{"formula": "Ta4WC5", "sg": "I4/mmm", "xc": "MS0", "remark": "doubtful: it includes the strain energy of another functional's geometry", "formation energy [eV/atom]": -0.29}